{"formula": "O8OsSr4Ti", "sg": "Cmmm", "xc": "r²SCAN", "closest Ti–O contact distance [Å]": 1.94, "closest Os–O contact distance [Å]": 1.99, "closest Sr–O contact distance [Å]": 2.45}
{"formula": "CrGeIrMn", "sg": "F-43m", "xc": "r²SCAN", "σ_abs/V for a small spherical nanoparticle in water at λ = 400–700 nm [μm²/μm³]": 8.7, "σ_abs/V for a small spherical nanoparticle in water at λ = 700–1350 nm [μm²/μm³]": 3.4}
{"formula": "CuGeO3", "sg": "R-3", "xc": "r²SCAN", "energy separation to the next valence band of the same spin [eV]": 0.00}
{"formula": "C11H20Cl3NO3", "sg": "P21", "xc": "r²SCAN+rVV10", "average net Bader charge per C atom [e]": 0.30, "average net Bader charge per H atom [e]": 0.10, "average net Bader charge per O atom [e]": -1.24, "average net Bader charge per N atom [e]": -1.10, "average net Bader charge per Cl atom [e]": -0.18}